Computed values

| Formula | Symmetry | Theory | Remark | Result |
|---|---|---|---|---|
| monoclinic ordered Sr0.5Ca0.5Al2O4 | Pm | GGA-PBEsol | doubtful | hole mass (harmonic mean over directions) 1.030 m_e |
| trigonal HfSn2S5Se | P3m1 | BEEF-vdW | doubtful: it relaxed to a cell whose proportions differ from the given one's by over 8% | hole mass (harmonic mean over directions) 0.335 m_e |
| orthorhombic Ti2N2O | Cmc21 | mBJ | doubtful | hole mass (harmonic mean over directions) 2.563 m_e |
| orthorhombic MgGe2S2Se | Immm | GGA-PBEsol | - | hole mass (harmonic mean over directions) 0.136 m_e |
| InGa5PSb5 | Pmm2 | r²SCAN | doubtful: the gap is so narrow that the bands may be inverted | hole mass (harmonic mean over directions) 0.056 m_e |
| rhombohedral Ba3In4O9 (barium indium oxide) | R3 | r²SCAN | doubtful | hole mass (harmonic mean over directions) 1.655 m_e |
| trigonal Ca2SeH2 | P-3m1 | optB88-vdW | - | hole mass (harmonic mean over directions) 0.484 m_e |
| monoclinic ordered Cs0.25Rb0.75PbI3 | Pm | GGA-PBEsol | - | hole mass (harmonic mean over directions) 0.740 m_e; shear modulus (Hill average) 6.29 GPa; Young's modulus (Hill average) 16.36 GPa; highest zone-centre vibration of the computed cell 118.0 cm⁻¹; energy of mixing from CsPbI3 and RbPbI3 in the Pnma structure -0.155 meV/atom; Poisson's ratio (Hill average) 0.300 |
| orthorhombic CsMgAgS2 (cesium magnesium silver sulfide) | Cmme | r²SCAN | doubtful | hole mass (harmonic mean over directions) 0.811 m_e |
| trigonal Pb3SSe2 | P-3m1 | r²SCAN | doubtful | hole mass (harmonic mean over directions) 0.139 m_e |
| cubic ordered CsSr0.5Ca0.5Br3 | Fm-3m | MS0 | doubtful | hole mass (harmonic mean over directions) 1.659 m_e |
| rhombohedral GaAl6Sb4As3 | R3m | GGA-PBEsol | - | hole mass (harmonic mean over directions) 0.177 m_e |